DFT results

Cu3PbO4 (Imma); r2SCAN; largest site-resolved magnetic moment 0.58 Bohr magnetons; spontaneous magnetization 0.00 T; energy gain of the FM state over the most stable alternative spin configuration -56 meV per magnetic atom
MgLaLiSb2 (P3m1); r2SCAN; atomic volume 28.8 Å3/atom
RhFe3 (Fm-3m); r2SCAN; atomic volume 12.6 Å3/atom
Li6BeMoO6F2 (Fm-3m); r2SCAN; net magnetization 0.00 μ_B/atom
GdAgS2 (I41md); r2SCAN+rVV10; ρ 6.20 g/cc; signed distance to the hull of all other phases (positive above) 19 meV/atom; E_coh per atom 4.92 eV atom⁻¹
PdTlF3 (Pm-3m); HSE06; E_form -1.59 eV atom⁻¹
CaSnB2O6 (P-31c); r2SCAN; r2SCAN electronic dielectric constant 3.09
Cu3La3Sb4 (I-43d), gap: HSE06, wavelength: 589, thickness: 500; r2SCAN with independent particles and HSE06's gap; ion-clamped dielectric constant within the independent-particle approximation (IPA) 20.54